Calculated properties

| formula | space group | case | functional | remark | B0 [GPa] |
|---|---|---|---|---|---|
| BeHgSi₂As₄ | I4̄ | - | MACE-MPA-0 (machine-learned potential) | - | 71 |
| CoRuAl intermetallic | P3m1 | - | PET-OMat-S (machine-learned potential) | - | 168 |
| As4Te3 | R-3m | - | r2SCAN | - | 33 |
| Ca₂MnS₃ (calcium manganese sulfide) | P3̄m1 | - | MACE-MPA-0 (machine-learned potential) | not the ground state | 64 |
| BeCuSn₂As₄ (beryllium copper tin arsenide) | I4̄ | - | PET-MAD-S 1.6 (machine-learned potential) | - | 65 |
| Hf₆NO | R3̄ | - | SevenNet-0 (machine-learned potential) | - | 126 |
| In4Al3N7 | R3m | - | PET-OMAD-S (machine-learned potential) | - | 195 |
| La₆Co₂Pt intermetallic | P3̄1m | fixed La₆Co₂Ni cell | PBEsol | - | 28 |
| CsK₂Au₃Sb₂ (cesium potassium gold antimonide) | R3̄m | - | PET-OMat-S (machine-learned potential) | - | 15 |
| In₃Al₂AsSb₄ | C2 | - | MACE-MPA-0+D3(BJ) (machine-learned potential) | - | 52 |
| Co₇PtNi₂ intermetallic | P3m1 | - | MACE-MPA-0 (machine-learned potential) | - | 201 |
| ordered LaP₀.₅As₀.₅ | P4/mmm | - | PBEsol | - | 75 |